Computed values

GGA-PBEsol gives trigonal CdMg2SeTe2 (P3m1) a calculated minimum direct energy gap of 1.088 eV. WC predicts that rhombohedral Sc2GaAlS6 (R3) (+2% uniaxial deformation along [0001]) has a calculated minimum direct energy gap of 1.826 eV. HSEsol predicts that cubic Ba2ZrHfO6 (Fm-3m) has a calculated minimum direct energy gap of 4.866 eV. HSE06@PBE gives trigonal Hf3S4Se2 (P-3m1) (biaxially strained by +1% in the (0001) plane) a calculated minimum direct energy gap of 2.341 eV. HSE06@PBE gives tetragonal SrPbF4 (P4/nmm) (in the BaPbF4 lattice) a calculated minimum direct energy gap of 5.532 eV. HSE06 hybrid DFT predicts that a free-standing 2D crystal of GeBiSbTe4 (strained -1% along both in-plane axes) has a calculated minimum direct energy gap of 0.878 eV. revPBE+D3 gives orthorhombic NaAlAsI (Fmmm) a calculated minimum direct energy gap of 1.499 eV. PBE0@PBE gives orthorhombic TaNbO5 (Pmc2_1) (biaxially strained by -1.5% in the (001) plane) a calculated minimum direct energy gap of 5.386 eV. r2SCAN meta-GGA predicts that orthorhombic InGa2P2As (Imm2) has a calculated minimum direct energy gap of 0.938 eV. GGA-PBE predicts that tetragonal ordered Mg0.5Cd0.5Te (P-4m2) (in the MgMnTe2 lattice) has a calculated minimum direct energy gap of 1.746 eV. HSE06@PBE gives 2H-WTe2 a calculated minimum direct energy gap of 1.338 eV. rSCAN gives orthorhombic Sr2PdO3 (Immm) a calculated minimum direct energy gap of 0.808 eV. GW (G₀W₀@PBE) gives cubic RbTaO3 (Pm-3m) a calculated minimum direct energy gap of 3.526 eV. HSE06@PBE predicts that monoclinic ZnP2O6 (C2/c) (+6.75% shear deformation between [001] and [010]) has a calculated minimum direct energy gap of 6.647 eV. HSE06@PBE gives triclinic Se5S (P1) (+2% uniaxial deformation along [001]) a calculated minimum direct energy gap of 1.979 eV. PBE0@PBE predicts that rhombohedral Zn2SnSiO6 (R3) (biaxially strained by +2.4% in the (0001) plane) has a calculated minimum direct energy gap of 4.734 eV.